DFT results

formula, symmetry, case, functional, surface energy [J/m2]
Zr2Ni2In(201) surface, P4/mbm, terminated by Ni over Zr, r2SCAN meta-GGA, 1.7
cubic Laves phase CaPt2(100) surface, -, terminated by a half layer of Ca over 2 Pt, r2SCAN meta-GGA, 1.4
monoclinic Ag2CO3(10-1) surface, -, terminated by 2 O over C, r2SCAN meta-GGA, 0.2
Y3Pd4, R-3, "(10-11) surface, ending in half a plane of Pd over Pd and Y", r2SCAN meta-GGA, 1.4
YGa2(10-10) surface, P6/mmm, terminated by Ga over Y, r2SCAN meta-GGA, 1.6
CuCdF4(112) surface, I4/mcm, terminated by F over 2 F, r2SCAN meta-GGA, 0.6
Eu2Rh5B4(001) surface, Fmmm, terminated by a half layer of Rh over Eu, r2SCAN meta-GGA, 2.2
Pd9Te4(001) surface, P2_1/c, terminated by Pd over Pd and Pd, r2SCAN meta-GGA, 0.8
LiAlCl4, P21/c, "(010) surface, ending in Li over Cl", r2SCAN meta-GGA, 0.1
SrMo2O2(P2O7)2(001) surface, P2_1/c, "terminated by O over O, P and O", r²SCAN+U, 0.8
EuDyCuS3, Pnma, "(001) surface, ending in half a plane of Eu over S", r2SCAN meta-GGA, 0.8
ordered Sc0.25Ga0.75N(010) surface, Cm, terminated by ScGa3N4 over ScGa3N4, r2SCAN meta-GGA, 1.6
D0a TiCu3(001) surface, -, terminated by 2 Cu over Cu, r2SCAN meta-GGA, 1.9
Li4TaO5(110) surface, I4/m, terminated by Li over O, r2SCAN meta-GGA, 0.5
LaGe5(001) surface, Immm, terminated by 2 Ge over LaGe, r2SCAN meta-GGA, 0.7
K2Mn3S4(001) surface, P2/c, terminated by a half layer of K over Mn, r2SCAN meta-GGA, 0.6
Na2S2O7(100) surface, P-1, terminated by a half layer of O over a half layer of O and O, r2SCAN meta-GGA, 0.3
Ca4InO5(110) surface, I4/m, terminated by a half layer of InO over CaO, r2SCAN meta-GGA, 0.6
SrAu2Ge2(001) surface, I4/mmm, terminated by a half layer of Au over Ge, r2SCAN meta-GGA, 0.9
TlTbSe2(10-14) surface, R-3m, terminated by Se over TlTb, r²SCAN+rVV10, 0.5
MnCu3(110) surface, Pm-3m, terminated by a half layer of Cu over MnCu, r2SCAN meta-GGA, 1.7
Ba3Ge5, Cmcm, "(111) surface, ending in Ba over Ba and BaGe2", r2SCAN meta-GGA, 0.5
Zr2S(010) surface, Pnnm, "terminated by S (out of ZrS) over a half layer of Zr, Zr (out of ZrS), S, Zr, Zr2S, Zr, Zr, Zr2S, Zr, S, ZrS, 2 Zr, ZrS and S", r2SCAN meta-GGA, 1.5
ordered ZnSn0.5Ge0.5N2(010) surface, Pmn2_1, terminated by Zn2N2 over SnGeN, r2SCAN meta-GGA, 1.1
Cs2KMoF6(110) surface, Fm-3m, terminated by 2 F over Cs2KMoF2, r²SCAN+U, 0.4
SnS(021) surface, Cmcm, terminated by S over Sn, r²SCAN+rVV10, 0.2
MnAu2(001) surface, I4/mmm, terminated by Au over Mn, r2SCAN meta-GGA, 1.4
Ti2Bi(001) surface, I4/mmm, terminated by Bi over Ti, r2SCAN meta-GGA, 0.4
hexagonal LaBr3(21-30) surface, -, terminated by 2 Br over Br and La, r²SCAN+rVV10, 0.2
hexagonal K2GeF6(10-10) surface, P6_3mc, terminated by a half layer of K over F, r2SCAN meta-GGA, 0.3
Na3CoO3, P-1, "(11-2) surface, ending in Na over O", r²SCAN+U, 0.6
MgCd2Se2S(110) surface, Cmc2_1, terminated by MgCdSeS over CdSe, r²SCAN+rVV10, 0.6